First-principles data

We ran MS2 on Hf5ZrN6 (space group C2/m) and found that its DOS near EF (about ±0.4 eV) is 0.297 states/eV per atom. We ran r2SCAN on the neutral C vacancy (VC) in Ti2CN (space group R-3m) (28-atom supercell) and found that its DOS near EF (about ±0.4 eV) is 0.319 states/eV per atom. We ran PBE on the (110) surface of B2 YAu (space group Pm-3m) (5.1 Å film) and found that its ⟨dNN⟩ is 2.928 Å, its slab thickness between the outermost nuclei is 2.527 Å and its minimum distance between any two atoms is 2.928 Å. When a neutral Ta vacancy in TaWC (space group P3m1) (27-atom cell, from the pure elements) is calculated with PBE, the defect formation enthalpy ΔHf is 4.15 eV.